Calculated properties

[HSE] Pd3CuSe6 in R3, rhombohedral, Fe at the Pd position (site 1 of 3), substitution level 1/12: density of states within about 0.4 eV of the Fermi level = 0.296 states/eV per atom
[PET-MAD-S 1.6 (machine-learned potential)] Ba2Au5Ge3 in P-4m2, tetragonal, neutral Au-on-Ge antisite (4-fold site), relative to the pure elements, supercell of 30 atoms: formation energy = -0.62 eV
[HSE12s] La4Ga3Sn in Pmm2, orthorhombic, neutral Ga vacancy defect (site 1 of 3), 32-atom supercell: density of states within about 0.4 eV of the Fermi level = 0.834 states/eV per atom
[r²SCAN] Mn5Ge in Cmmm (remark: doubtful: it includes the strain energy of another functional's geometry): formation energy = 0.11 eV/atom
[r²SCAN] HfIrRhSn in I-4m2, tetragonal, Ta at the Hf position, substitution level 1/8: substitution energy = 1.48 eV
[vdW-DF-C09] Mg3Ag3Zn2 in Immm, (100) surface, 8.3 Å film: calculated band gap = 0.00 eV
[r²SCAN] YHfNi2Al4 in Amm2, orthorhombic: formation energy = -0.64 eV/atom
[HSE] Ga6Al2N5P3 in Pm, C substituting for P (site 1 of 3), 1 in 6: calculated gap between filled and empty levels = 0.000 eV